DFT results

| formula | symmetry | system | theory | result |
|---|---|---|---|---|
| SrPdCuGe2 | I-4m2, no. 119 | under 12 GPa | r2SCAN | density of states within about 0.2 eV of the Fermi level 0.422 states/eV per atom |
| Mo4CuPt3 | Amm2, no. 38 | - | r2SCAN | density of states within about 0.2 eV of the Fermi level 0.608 states/eV per atom |
| LaTi2PdAu | I4mm, no. 107 | - | r2SCAN | density of states within about 0.2 eV of the Fermi level 1.047 states/eV per atom |
| InSbTe4 | C2/m, no. 12 | - | LDA | density of states within about 0.2 eV of the Fermi level 0.581 states/eV per atom |
| CuGaW2O6 | R3 | +0.8% biaxial strain in the (0001) plane | HISS | density of states within about 0.2 eV of the Fermi level 0.371 states/eV per atom; energy relative to the unstrained cell 1.377 meV/atom; mean in-plane stress, positive in tension 2.532 GPa |
| SrCa2LaNi | P4/mmm, no. 123 | -0.75% equibiaxial strain in (100) | r2SCAN | density of states within about 0.2 eV of the Fermi level 0.718 states/eV per atom; energy relative to the unstrained cell 0.815 meV/atom; mean in-plane stress, positive in tension -0.484 GPa |
| Mg3SnS4 | P4/mmm | +5.4% shear strain between [100] and [001] | WC | density of states within about 0.2 eV of the Fermi level 0.022 states/eV per atom |
| Li2In | I4/mmm, no. 139 | - | rSCAN | density of states within about 0.2 eV of the Fermi level 0.235 states/eV per atom; mean Fermi velocity 10.86 10⁵ m/s |